According to HSE06, B-ditantalum pentoxide in C2/c, no. 15 has a calculated energy band gap of 4.73 eV. As measured, Ta2O5 (phase not stated) has a band gap of 4.1 eV (approximate value).
At the r²SCAN level, Ni2In-type CaF2 in P63/mmc shows a calculated energy band gap of 6.94 eV. As measured, CaF2 (fluorite, Fm-3m) has a band gap of 12.0 eV.
According to HSE06, CsBa2LaBr8 in Pmmm has a calculated energy band gap of 4.45 eV.
At the r²SCAN level, MoCaB4 in P6/mmm, no. 191 shows a calculated energy band gap of 0.00 eV.
At the HSE06 level, AgRb2Cs3Cl6 in C2/m, no. 12 shows a calculated energy band gap of 4.70 eV.
At the HSE06 level, ordered PtTe0.5Se1.5 in C2/m, no. 12 shows a calculated energy band gap of 0.37 eV.
At the r²SCAN level, Cu2LiF6 in P42/mnm, no. 136 shows a calculated energy band gap of 0.36 eV.
According to HSE06, CrCuTl2Br6 in Fm-3m, no. 225 has a calculated energy band gap of 1.56 eV.
At the HSE06 level, AlP2O6F in C2/c, no. 15 shows a calculated energy band gap of 7.76 eV.
According to HSE06, TiCe2Rb2S6 in C2/m, no. 12 has a calculated energy band gap of 2.06 eV.
At the HSE06 level, Tl2PbSiO4 in Pmn21 shows a calculated energy band gap of 2.50 eV.
At the r²SCAN+rVV10 level, C11H13NO in P21, no. 4 shows a calculated energy band gap of 3.79 eV.